First-principles data

| Compound | Space group | Theory | Remark | Result |
|---|---|---|---|---|
| CuYO3 | No. 167 | PBEsol | - | cell volume per atom 10.5 Å³/atom |
| Ga3Tl3S3Te2Se | No. 157 | rVV10 | - | min. optical phonon freq. at Γ (imag. as negative) 35.46 cm^-1 |
| AlGaLa | No. 194 | r2SCAN | - | cell volume per atom 24.7 Å³/atom |
| Au2Si | No. 63 | r2SCAN+rVV10 | doubtful: it includes the strain energy of another functional's geometry | ΔE relative to Fm-3m 50.30 meV/atom |